Computed values

With DFT-r2SCAN, we obtain for the GeMnSr (001) surface (space group P4/nmm) (remark: on (001), C next to Sr, H to Ge) an energy of CH4's fragments side by side in r2SCAN of 0.88 eV. Calculations on the C16Si15Ti (110) surface (space group I-43m) with DFT-r2SCAN (remark: on the TiSi3C4 side of (110), C next to Ti, H to C) yield an energy of CH4's fragments side by side in r2SCAN of -0.78 eV. With DFT-r2SCAN, we obtain for the GaIrMg (100) surface (space group Pnma) (remark: on (100), nearest to Ir and Mg) an energy of CH4's fragments side by side in r2SCAN of 0.51 eV. Calculations on the Cu3IrMg2 (0001) surface (space group R-3m) with DFT-r2SCAN (remark: on the Mg side of (0001), C next to Ir and Mg, H to Ir) yield an energy of CH4's fragments side by side in r2SCAN of -0.30 eV. Calculations on the Ba8O6Si (001) surface (space group I4/mmm) with DFT-r2SCAN (remark: on the Ba2O side of (001), C next to Ba, H to O) yield an energy of CH4's fragments side by side in r2SCAN of 0.53 eV. Calculations on the (001) surface of Y3Zr2Sn2Sb (space group I4/mmm) with DFT-r2SCAN (remark: on the Y side of (001), next to Y) yield an energy of CH4's fragments side by side in r2SCAN of 0.87 eV. With DFT-r2SCAN, we obtain for the B10C10Ca4Th (001) surface (space group P4/m) (remark: on the Ca4Th side of (001), next to Ca and Th) an energy of CH4's fragments side by side in r2SCAN of -1.09 eV. Calculations on the AlO3Rh (0001) surface (space group R-3) with DFT-r2SCAN (remark: on (0001), C next to Al, H to O) yield an energy of CH4's fragments side by side in r2SCAN of -0.04 eV. With DFT-r2SCAN, we obtain for the O12Pd2Th5 (001) surface (space group Cmmm) (remark: on (001), C next to Pd, H to O) an energy of CH4's fragments side by side in r2SCAN of 0.62 eV. Calculations on the Al15C32HfLu20Pa3Zr (001) surface (space group Cm) with DFT-r2SCAN (remark: on the HfAl7 side of (001), C next to Hf, H to C) yield an energy of CH4's fragments side by side in r2SCAN of -0.49 eV. With DFT-r2SCAN, we obtain for the (010) surface of Zn12ScZrTi4O7N11 (space group Pc) (remark: on (010), C next to Zr, H to O) an energy of CH4's fragments side by side in r2SCAN of -0.16 eV. Calculations on the IrNbTa (100) surface (space group Cmmm) with DFT-r2SCAN (remark: on (100), C next to Nb, H to Ir) yield an energy of CH4's fragments side by side in r2SCAN of -0.48 eV. Calculations on the CoGe2Th (131) surface (space group Cmcm) with DFT-r2SCAN (remark: on (131), nearest to Co and Th) yield an energy of CH4's fragments side by side in r2SCAN of 0.79 eV. Calculations on the AlCo5Y8Zr4 (010) surface (space group Immm) with DFT-r2SCAN (remark: on (010), C next to Zr, H to Co and Zr) yield an energy of CH4's fragments side by side in r2SCAN of -1.12 eV. Calculations on the cubic Nd2O3 (110) surface with DFT-r2SCAN (remark: on (110), C next to Nd, H to O) yield an energy of CH4's fragments side by side in r2SCAN of -0.67 eV. Calculations on the InPt2Sm2 (201) surface (space group P4/mbm) with DFT-r2SCAN (remark: on (201), nearest to Pt and Sm) yield an energy of CH4's fragments side by side in r2SCAN of 0.47 eV. Calculations on the (0001) surface of Co18Ni14IrCu11 (space group R3m) with DFT-r2SCAN (remark: on the first side of (0001), next to Cu) yield an energy of CH4's fragments side by side in r2SCAN of 0.79 eV. With DFT-r2SCAN, we obtain for the Ba2N2Zn (110) surface (space group I4/mmm) (remark: on (110), C next to Ba, H to N) an energy of CH4's fragments side by side in r2SCAN of 0.28 eV. Calculations on the (010) surface of Ac2NiN (space group Cmcm) with DFT-r2SCAN (remark: on the AcN side of (010), nearest to Ac and N) yield an energy of CH4's fragments side by side in r2SCAN of 0.07 eV. Calculations on the CoGe2Y (131) surface (space group Cmcm) with DFT-r2SCAN (remark: on (131), nearest to Co) yield an energy of CH4's fragments side by side in r2SCAN of -0.03 eV. Calculations on the HfNa8O6 (0001) surface (space group R-3) with DFT-r2SCAN (remark: on (0001), C next to Na, H to O) yield an energy of CH4's fragments side by side in r2SCAN of 0.16 eV. With DFT-r2SCAN, we obtain for the GaPtTi (0001) surface (space group P6_3/mmc) (remark: on the second side of (0001), nearest to Pt and Ti) an energy of CH4's fragments side by side in r2SCAN of 0.24 eV. Calculations on the Fe6Ta6W (0001) surface (space group R-3m) with DFT-r2SCAN (remark: on the Ta side of (0001), next to Ta and W) yield an energy of CH4's fragments side by side in r2SCAN of -0.92 eV. Calculations on the PaRuY2 (010) surface (space group Pnma) with DFT-r2SCAN (remark: on (010), C next to Y, H to Pa and Y) yield an energy of CH4's fragments side by side in r2SCAN of -1.36 eV. With DFT-r2SCAN, we obtain for the (110) surface of Sc2RuGa (space group Fm-3m) (remark: on (110), next to Ru and Sc) an energy of CH4's fragments side by side in r2SCAN of -1.37 eV. Calculations on the CoGe2Sm (001) surface (space group Cmcm) with DFT-r2SCAN (remark: on (001), C next to Co, H to Co and Sm) yield an energy of CH4's fragments side by side in r2SCAN of 0.58 eV. Calculations on the C2ScTa (10-14) surface (space group R-3m) with DFT-r2SCAN (remark: on (10−14), C next to Sc, H to C) yield an energy of CH4's fragments side by side in r2SCAN of 1.01 eV. Calculations on the (100) surface of ScCu4Al (space group F-43m) with DFT-r2SCAN (remark: on the Sc side of (100), C next to Sc, H to Cu and Sc) yield an energy of CH4's fragments side by side in r2SCAN of -0.35 eV. With DFT-r2SCAN, we obtain for the InNi2Th2 (010) surface (space group Cmmm) (remark: on (010), nearest to Ni and Th) an energy of CH4's fragments side by side in r2SCAN of -0.18 eV. With DFT-r2SCAN, we obtain for the B2Eu3Ni7 (0001) surface (space group R-3m) (remark: on (0001), next to Eu and Ni) an energy of CH4's fragments side by side in r2SCAN of -0.82 eV. With DFT-r2SCAN, we obtain for the Ga3Hf2Sc3 (10-10) surface (space group P6_3/mcm) (remark: on the Sc side of (10−10), C next to Sc, H to Hf and Sc) an energy of CH4's fragments side by side in r2SCAN of -1.46 eV. With DFT-r2SCAN, we obtain for the InMg2Pd2 (201) surface (space group P4/mbm) (remark: on (201), nearest to Pd) an energy of CH4's fragments side by side in r2SCAN of 0.78 eV.